compound & space group & method & remark & result \\
\hline
Mg-Rh-Ni-Ag compound Mg4RhNi2Ag & R-3m, No. 166 & PBEsol & - & N(E) within ~0.2 eV of E_F 0.520 states/eV per atom \\
Cr13Sn3 & Pm-3m & PBEsol & doubtful & total magnetic moment per atom 0.4 μ_B/atom \\